Computed values

Task: estimate the LDA result for the (110) surface of RuAl2 [I4/mmm] (8.9 Å film).
Answer: vacuum work function 4.5 eV

Task: estimate the rev-vdW-DF2 result for an isolated sheet of alpha-AgF2 [Pbca, No. 61] (layer number N = 1).
Answer: vacuum work function 7.4 eV

Q: What does PBEsol give for the (11-20) surface of NbVCO [R3m] (7.6 Å film)?
A: The vacuum work function is 3.8 eV.

Q: What does r²SCAN+D3(BJ) give for a (100)-oriented surface of orthorhombic BaSi [Cmcm, No. 63] (t_film = 5.0 Å)?
A: The vacuum work function is 2.3 eV.

Q: What does PBEsol give for a (0001)-oriented surface of trigonal Pt2Ni [P-3m1, No. 164] (t_film = 12.9 Å)?
A: The vacuum work function is 5.5 eV.

Task: estimate the PBE+D3(BJ) result for an isolated sheet of monoclinic VSn2SSe5 [Cm, No. 8] (layer number N = 1) (remark: doubtful).
Answer: vacuum work function 5.7 eV

Task: estimate the PBEsol result for the (100) surface of WMoSi4 [C2/m] (3.9 Å film).
Answer: vacuum work function 4.5 eV

Q: What does PBEsol give for a (100)-oriented surface of tetragonal WGeSi [I4mm, No. 107] (t_film = 4.9 Å)?
A: The vacuum work function is 4.9 eV.